Calculated properties

[r2SCAN+rVV10] Ba2BeS2F2 in Ibam: mass density = 4.44 g/cm³, E_compound − E_competing phases = 80 meV atom⁻¹, cohesive energy of the solid = 5.18 eV per atom
[r²SCAN] triclinic Ca23O48PbPoW7 in P-1, no. 2: mass density = 5.40 g/cm³, E_compound − E_competing phases = 27 meV atom⁻¹, cohesive energy of the solid = 5.97 eV per atom